Simulation summary

NH3 adsorbate on a bare m-ZrO2(001) slab, coverage 0.93 per nm², intact
functional: r²SCAN+rVV10
remark: the surface is metastable, as it has a lower form
shortest bond from adsorbate N to surface Zr: 2.39 Å
shortest hydrogen bond (N-H···O, from the adsorbate's H to the acceptor): 2.15 Å
largest change in N-H bond length on adsorption: 0.010 Å